Computed values

vdW-DF-cx gives the CN2Ti2V (10-10) surface (P-3m1, No. 164) (5.2 Å thick film) (remark: doubtful) an electronic density of states near the Fermi level (within about 0.2 eV) of 0.718 states/eV per atom. DFT (PBE) gives the CMoN2Nb2 (11-20) surface (P-6m2, No. 187) (5.9 Å thick film) an electronic density of states near the Fermi level (within about 0.2 eV) of 0.653 states/eV per atom. AM05 predicts that the CHf2N (110) surface (P4/mmm, No. 123) (9.1 Å thick film) has an electronic density of states near the Fermi level (within about 0.2 eV) of 0.183 states/eV per atom. DFT (PBE) gives a (110)-oriented surface of HfTiN2 (hafnium titanium nitride) (P4/mmm, No. 123) (10.9 Å thick film) an electronic density of states near the Fermi level (within about 0.2 eV) of 0.400 states/eV per atom. AM05 predicts that a (100)-oriented surface of LaPd2Sb2 (lanthanum palladium antimonide) (P4/nmm, No. 129) (4.6 Å thick film) has an electronic density of states near the Fermi level (within about 0.2 eV) of 0.590 states/eV per atom. DFT (PBEsol) predicts that Y2Re2AlSb (yttrium rhenium aluminum antimonide) (Amm2, No. 38) has an electronic density of states near the Fermi level (within about 0.2 eV) of 0.686 states/eV per atom. DFT (PBE) predicts that a film, in (001) orientation, of lead (thickness: approx. 7 Å) has an electronic density of states near the Fermi level (within about 0.2 eV) of 0.808 states/eV per atom. DFT (PBEsol) predicts that BNb2P (P6_3/mmc, No. 194) has an electronic density of states near the Fermi level (within about 0.2 eV) of 0.298 states/eV per atom. DFT (r2SCAN) gives C49-titanium disilicide an electronic density of states near the Fermi level (within about 0.2 eV) of 0.245 states/eV per atom. DFT (PBE) gives a (001) film of MnTe2 (about 8 Å thick, with Sn for the outermost Mn) an electronic density of states near the Fermi level (within about 0.2 eV) of 0.515 states/eV per atom, a near-E_F spin polarization of 10.13 % and a maximum local spin moment of 3.051 μ_B. DFT (LDA) predicts that a (11-20)-oriented surface of InGaTe2 (indium gallium telluride) (R-3m, No. 166) (8.3 Å thick film) has an electronic density of states near the Fermi level (within about 0.2 eV) of 0.355 states/eV per atom. DFT (PBE) gives a (10-11)-oriented surface of PtCu intermetallic (R-3m, No. 166) (9.2 Å thick film) an electronic density of states near the Fermi level (within about 0.2 eV) of 0.718 states/eV per atom. PW91 gives fluorite-type CoSi2 (Fm-3m) an electronic density of states near the Fermi level (within about 0.2 eV) of 0.338 states/eV per atom and an average band velocity magnitude at E_F of 7.576 10⁵ m/s. DFT (PBE) predicts that a film, in (001) orientation, of cobalt monosilicide (approx. thickness 9 Å, Ni instead of the outermost Co) has an electronic density of states near the Fermi level (within about 0.2 eV) of 0.468 states/eV per atom. DFT (r2SCAN) predicts that the (11-20) surface of TaMoCN (P-6m2) (5.4 Å film) has an electronic density of states near the Fermi level (within about 0.2 eV) of 0.269 states/eV per atom. DFT (PBE) predicts that a film, in (110) orientation, of cobalt (thickness: approx. 8 Å) has an electronic density of states near the Fermi level (within about 0.2 eV) of 1.111 states/eV per atom, a near-E_F spin polarization of -73.53 % and a maximum local spin moment of 1.868 μ_B.